Computed values

Hf$_{2}$Mo$_{4}$CN$_{5}$ [C2, No. 5], neutral Hf-site vacancy, supercell size: 36 atoms / DFT-r2SCAN / average outward movement of the atoms coordinating the defect site 0.056 Å / displacement d$_{max}$ of the most displaced host atom 0.246 Å
CuSiF$_{6}$ [P$\bar{1}$, No. 2], neutral F-site vacancy (site 1 of 3), supercell size: 32 atoms / DFT-r2SCAN (remark: doubtful) / average outward movement of the atoms coordinating the defect site 0.059 Å / displacement d$_{max}$ of the most displaced host atom 1.759 Å
ordered BaIn$_{0.5}$Ga$_{1.5}$ [Fmmm, No. 69], neutral In on the Ga site (site 1 of 2), supercell size: 24 atoms / DFT-r2SCAN / average outward movement of the atoms coordinating the defect site 0.116 Å / displacement d$_{max}$ of the most displaced host atom 0.121 Å
Ca$_{2}$LaFeO$_{6}$ [R$\bar{3}$, No. 148], neutral La on the Ca site, supercell size: 40 atoms / DFT-r2SCAN (remark: not the ground state) / average outward movement of the atoms coordinating the defect site -0.007 Å / displacement d$_{max}$ of the most displaced host atom 0.161 Å